Relaxed structures from a DFT study of In on Al's site near the interface of amorphous Al2O3 on bixbyite In2O3(001)

They can include metastable forms and reference structures, such as a clean host or a free molecule. Learned potentials proposed many of the starting structures, and made any amorphous part.

A periodic cell (Al87In97O276), relaxed in HSE06:
460
Lattice="10.1571 10.1571 0 -10.1571 10.1571 0 0 0 26.5713" pbc="T T T"
O -0.575 3.22 0.002
O -0.576 13.366 0.034
O -3.708 3.993 0.17
O -3.748 14.12 0.212
O 1.954 4.483 0.272
O 1.939 14.653 0.273
O -6.294 9.481 0.375
O 3.869 9.483 0.37
In -7.486 7.775 0.964
In 2.682 7.774 0.963
In -2.291 2.685 1.124
In 0.086 4.944 1.095
In 0.207 9.835 1.087
In -2.298 12.833 1.144
In 0.079 15.101 1.104
In 0.208 19.996 1.084
In -2.548 7.749 1.16
In 7.614 7.762 1.159
In 2.701 2.779 1.26
In -4.808 5.43 1.274
In 5.359 5.435 1.294
In -4.874 10.718 1.27
In 5.286 10.731 1.259
In 2.704 12.948 1.251
O -0.851 1.241 2.106
O 1.197 6.425 2.149
O -3.847 9.083 2.145
O 6.31 9.094 2.138
O -0.848 11.39 2.121
O 4.187 14.2 2.247
O 1.187 16.588 2.151
O -6.156 6.79 2.338
O 4.008 6.795 2.339
O -5.976 14.202 2.253
O -8.448 9.17 2.425
O 1.712 9.167 2.419
O -1.422 4.128 2.489
O -3.368 6.337 2.534
O -1.084 8.659 2.485
O -1.429 14.287 2.498
O -3.358 16.507 2.537
O -1.085 18.826 2.484
O -6.5 11.496 2.565
O 3.657 11.499 2.559
O 6.493 11.887 2.635
O 1.362 3.63 2.692
O -3.668 11.877 2.652
O 1.364 13.79 2.694
In 2.648 5.242 3.327
In -2.335 10.275 3.341
In 7.82 10.284 3.335
In 2.647 15.403 3.325
In -0.186 2.673 3.693
In -4.641 7.76 3.678
In 0.481 7.756 3.656
In 5.52 7.77 3.679
In -0.185 12.83 3.696
In 0.478 17.918 3.659
In -5.247 12.838 3.777
In 4.91 12.838 3.772
In -7.498 10.311 4.005
In 2.66 10.313 4
In -2.366 5.224 4.068
In -2.366 15.384 4.075
O 1.345 1.702 4.842
O -1.051 6.806 4.807
O -6.153 8.727 4.762
O 4.003 8.729 4.761
O 1.346 11.858 4.841
O -3.719 13.842 4.835
O 6.439 13.839 4.83
O -1.052 16.966 4.81
O 3.654 4.139 4.92
O 1.728 6.36 4.885
O -3.371 9.188 4.862
O 6.786 9.192 4.859
O -1.415 11.432 4.878
O 8.742 11.432 4.872
O 3.654 14.296 4.916
O 1.726 16.518 4.885
O -3.838 6.439 5.239
O 6.318 6.441 5.24
O -8.906 9.112 5.215
O 1.251 9.112 5.21
O -0.954 4.036 5.264
O -6.063 11.493 5.287
O 4.094 11.494 5.283
O -0.955 14.193 5.268
In 0.153 0.499 6.228
In -2.382 2.7 6.234
In 2.684 2.708 6.234
In 0.156 5.588 6.228
In -7.487 7.78 6.22
In -2.403 7.782 6.214
In 2.67 7.781 6.22
In 7.752 7.783 6.215
In -4.929 9.97 6.213
In 5.225 9.971 6.213
In 0.153 10.655 6.229
In -2.383 12.856 6.237
In 2.683 12.865 6.232
In -4.94 15.061 6.248
In 5.217 15.061 6.243
In 0.156 15.746 6.229
O 1.27 4.054 7.208
O -6.063 6.443 7.197
O 4.095 6.444 7.2
O -0.977 9.125 7.175
O -3.819 11.523 7.184
O 6.339 11.523 7.178
O 1.268 14.21 7.208
O -0.978 19.282 7.172
O -6.515 9.209 7.543
O 3.64 9.208 7.543
O -1.039 1.731 7.639
O -3.361 4.13 7.555
O -1.425 6.368 7.552
O 1.334 6.82 7.646
O -3.749 8.759 7.622
O 6.405 8.758 7.622
O -8.441 11.445 7.586
O 1.713 11.444 7.585
O -1.041 11.888 7.643
O -3.361 14.287 7.561
O -1.426 16.524 7.555
O 1.334 16.976 7.646
O -6.132 13.828 7.678
O 4.024 13.829 7.674
In 2.682 5.25 8.436
In -2.406 10.331 8.402
In 7.752 10.33 8.398
In 2.681 15.406 8.435
In -5.295 7.801 8.747
In 0.5 2.711 8.763
In -0.208 7.792 8.759
In 4.861 7.8 8.752
In -4.584 12.87 8.779
In 0.495 12.868 8.764
In 5.571 12.869 8.772
In -0.208 17.948 8.758
In -2.388 5.256 9.087
In -7.475 10.333 9.105
In 2.674 10.328 9.105
In -2.39 15.411 9.093
O -3.743 6.833 9.826
O 6.413 6.83 9.831
O -1.039 3.679 9.857
O 1.326 8.767 9.884
O -1.434 9.221 9.923
O 8.726 9.22 9.919
O -3.365 11.454 9.939
O 6.792 11.455 9.927
O -6.138 11.899 9.932
O 4.014 11.895 9.922
O -1.043 13.831 9.87
O 1.331 18.927 9.877
O 1.712 4.136 9.98
O 3.635 6.394 9.961
O 1.706 14.293 9.978
O 3.635 16.553 9.954
O -3.79 4.079 10.291
O -0.964 6.445 10.323
O -6.068 9.165 10.309
O 4.08 9.161 10.309
O 1.251 11.529 10.349
O -3.79 14.233 10.302
O -0.965 16.599 10.325
O 1.26 1.375 10.35
In -2.374 2.73 11.264
In 2.686 2.697 11.346
In 0.143 4.893 11.295
In -4.909 5.619 11.27
In 5.248 5.617 11.28
In -7.47 7.832 11.289
In -2.435 7.806 11.266
In 2.682 7.829 11.298
In 7.726 7.803 11.268
In 0.115 10.01 11.293
In -4.961 10.703 11.323
In 5.191 10.701 11.311
In -2.378 12.882 11.282
In 2.676 12.85 11.338
In 0.135 15.045 11.301
In 0.124 20.168 11.285
O -3.868 9.152 12.219
O 6.292 9.154 12.197
O -6.018 14.208 12.177
O 4.131 14.208 12.152
O 1.24 6.436 12.345
O 1.242 16.595 12.331
O -0.981 1.388 12.352
O -0.985 11.539 12.37
O -1.403 4.133 12.617
O -3.359 6.379 12.585
O -1.067 8.785 12.618
O -8.469 9.204 12.641
O 1.676 9.201 12.645
O -3.738 11.982 12.636
O 6.417 11.987 12.611
O -1.41 14.289 12.637
O -3.357 16.539 12.597
O -1.055 18.948 12.61
O 1.36 3.663 12.742
O -6.128 6.886 12.672
O 4.029 6.884 12.679
O 1.352 13.818 12.742
O -6.529 11.475 12.84
O 3.619 11.476 12.83
In 2.743 5.279 13.391
In -2.484 10.297 13.425
In 7.675 10.312 13.39
In 2.738 15.438 13.37
In 0.383 7.759 13.771
In 4.919 12.902 13.837
In 0.401 17.921 13.761
In -0.165 2.739 13.896
In -4.637 7.755 13.916
In 5.524 7.752 13.919
In -5.234 12.894 13.866
In -0.169 12.894 13.91
In -2.288 5.32 14.128
In -2.296 15.474 14.152
In -7.582 10.221 14.268
In 2.558 10.225 14.264
O 3.821 4.241 14.827
O -1.241 6.989 14.841
O 7 8.979 14.826
O 3.837 14.424 14.793
O -1.23 17.156 14.819
O -3.169 8.958 14.866
O -5.986 9.054 14.98
O 4.173 9.065 14.96
O 1.068 1.415 15.053
O -3.44 3.582 15.065
O 1.05 11.563 15.061
O -3.442 13.725 15.115
O 6.097 6.13 15.236
O -4.041 6.155 15.23
O 2.149 6.277 15.248
O -1.483 11.282 15.193
O 8.682 11.3 15.175
O -4.356 11.402 15.209
O 5.801 11.418 15.179
O 2.142 16.434 15.239
O -0.817 4.172 15.3
O -0.819 14.329 15.325
O 1.099 8.898 15.414
O 1.117 19.061 15.409
Al -2.905 12.149 15.8
Al 7.253 12.17 15.765
Al -2.157 8.065 15.937
Al 8.044 8.119 15.885
Al 0 0.191 16.06
Al -5.377 10.292 16.089
Al -0.02 10.323 16.08
Al 4.774 10.316 16.054
Al -4.136 4.748 16.23
O -6.815 11.318 16.249
O 3.334 11.328 16.221
Al 3.044 4.924 16.291
Al -4.145 14.899 16.269
Al 3.059 15.083 16.268
O 1.589 3.864 16.411
O 1.608 14.017 16.384
Al 1.669 17.451 16.649
Al 1.915 2.086 16.707
Al 0.038 4.77 16.696
Al 1.652 7.295 16.651
Al 1.912 12.242 16.706
Al 0.074 14.932 16.697
O -1.02 9.053 16.909
O -0.987 19.241 16.886
O 4.629 14.255 17.104
O 0.091 6.499 17.177
O -5.535 14.255 17.16
O 0.094 16.667 17.165
O -3.094 7.596 17.347
O 7.097 7.672 17.269
O -2.714 4.878 17.378
O -2.707 15.054 17.415
O 0.641 1.07 17.508
O 0.637 11.228 17.515
O 7.292 12.225 17.535
O 2.812 6.11 17.64
O -4.574 9.895 17.582
O 5.567 9.939 17.552
O -2.822 12.198 17.568
O 2.841 16.267 17.628
O 1.452 8.502 17.993
O 1.475 18.651 18.005
O -0.426 3.917 18.271
O -0.368 14.103 18.293
Al -2.501 16.566 18.309
Al -0.277 18.332 18.337
Al -2.182 3.478 18.394
Al -2.574 6.316 18.395
Al -0.297 8.126 18.354
O 2.455 12.935 18.447
Al -2.129 13.639 18.382
O 2.418 2.745 18.456
Al 5.834 8.353 18.509
Al 4.172 13.366 18.545
Al -4.301 8.288 18.563
Al -6.017 13.316 18.574
Al -3.631 10.952 18.733
Al 6.508 10.998 18.7
O -6.015 7.99 18.956
O 4.131 8.03 18.962
Al 1.051 3.589 19.306
O 6.261 6.743 19.256
Al -7.557 8.702 19.342
Al 2.591 8.711 19.324
Al 0.752 10.849 19.255
Al -9.38 10.877 19.252
Al 1.106 13.737 19.347
Al 3.166 6.135 19.42
O -3.958 6.584 19.388
O -1.265 6.941 19.445
O -5.156 11.935 19.393
O 5.011 11.985 19.38
Al 3.381 16.384 19.378
O -1.217 17.133 19.435
O -3.333 9.373 19.591
O 6.827 9.441 19.554
O -0.418 9.523 19.593
O 4.296 14.727 19.642
O -0.407 19.713 19.585
O -3.228 3.91 19.716
O 4.145 4.483 19.713
O -3.15 13.928 19.741
O -7.697 10.405 19.764
O 2.452 10.421 19.754
O 7.725 11.624 20.039
O 0.29 2.196 20.148
O 1.739 4.954 20.147
O -2.436 11.526 20.095
O 0.293 12.341 20.143
O 2.023 7.368 20.292
O 1.914 15.004 20.268
O 2.12 17.467 20.289
Al -4.222 5.309 20.59
Al 8.237 9.841 20.627
Al -1.911 9.8 20.663
In -4.166 15.582 20.674
Al -6.218 11.135 20.786
Al 3.914 11.166 20.77
Al 6.466 12.727 20.91
Al -3.642 12.658 20.96
O -5.872 6.272 21.206
O 4.092 6.287 21.22
Al -1.595 6.764 21.252
Al -1.462 16.973 21.266
Al 3.672 14.382 21.391
Al -0.934 2.257 21.526
Al 3.716 4.146 21.483
O -7.07 12.578 21.539
O 3.083 12.623 21.51
Al 1.643 6.167 21.627
Al -0.883 12.393 21.553
O -2.862 5.669 21.735
O 5.521 11.376 21.73
Al 1.739 16.314 21.65
O -2.255 8.353 21.806
O 7.908 8.367 21.769
O -6.424 9.492 21.789
O 3.709 9.517 21.803
O -4.62 11.335 21.76
O 5.43 14.099 21.777
O -4.717 13.989 21.925
O -2.577 15.804 21.912
O -0.12 6.107 22.016
O -0.942 10.662 22.016
O 9.166 10.686 22.001
O -0.003 16.311 22.019
O -2.428 2.936 22.109
Al -6.142 7.723 22.205
Al 3.922 7.748 22.214
O -2.388 13.024 22.172
O 0.107 3.364 22.49
O 0.145 13.565 22.467
O 2.434 4.638 22.616
O 2.517 14.827 22.697
Al 1.778 2.832 22.802
Al 1.816 13.035 22.819
O 2.354 7.35 22.883
O 2.438 17.508 22.879
O -8.676 11.118 22.964
O 1.487 11.16 22.992
Al -3.224 4.235 23.087
Al -7.221 10.16 23.217
Al 2.929 10.192 23.228
Al -3.144 14.292 23.204
Al 6.956 8.286 23.321
Al -0.012 0.084 23.399
Al -0.195 4.937 23.402
O 5.238 7.684 23.432
Al -3.198 8.29 23.353
Al 0.009 10.24 23.429
Al -0.182 15.128 23.395
O -4.915 7.732 23.496
Al -4.418 11.326 23.505
Al 5.73 11.351 23.475
O 0.117 8.585 23.992
O -3.245 10.009 24.004
O 6.895 10.013 23.975
O 0.122 18.743 23.965
O -6.045 11.08 24.143
O 4.116 11.093 24.145
O -1.725 4.676 24.17
O -4.03 5.384 24.186
O -3.948 12.838 24.248
O 6.158 12.889 24.175
O -3.988 15.509 24.199
O -1.664 14.801 24.253
O -2.191 17.557 24.44
O -2.196 7.386 24.456
Al 1.772 17.861 24.546
O 1.622 3.157 24.583
O 0.862 5.857 24.57
Al 1.762 7.707 24.564
O 1.617 13.341 24.597
O 0.873 16.054 24.569
O -7.645 9.35 24.67
O 2.517 9.353 24.668
O -0.68 1.057 24.783
O -0.673 11.22 24.803
Al -5.322 6.35 24.908
Al 4.843 6.309 24.892
O 4.094 4.557 25.235
Al 2.311 4.855 25.165
Al 2.321 15.033 25.168
Al -2.656 5.811 25.257
O 4.103 14.744 25.314
Al -2.63 15.992 25.259
Al -0.696 7.777 25.418
Al -2.228 10.503 25.401
Al 7.916 10.504 25.378
Al -0.689 17.954 25.41
O 3.155 6.799 25.46
O 3.145 16.973 25.477
Al 0.458 2.252 25.579
Al 0.46 12.424 25.59
Al -4.909 13.41 25.607
Al 5.263 13.427 25.587
Al -6.933 10.629 25.768
Al 3.23 10.637 25.77
O -4.126 6.716 26.304
O 6.031 6.699 26.292
O 0.898 8.068 26.341
O -1.527 9.147 26.337
O 8.615 9.157 26.324
O 0.886 18.253 26.343
O -8.575 11.333 26.536
O 1.59 11.338 26.535
O 6.942 11.319 26.53
O -5.955 12.156 26.456
O 4.214 12.168 26.452
O -1.36 6.342 26.557
O -3.204 11.292 26.568
O -1.357 16.52 26.558
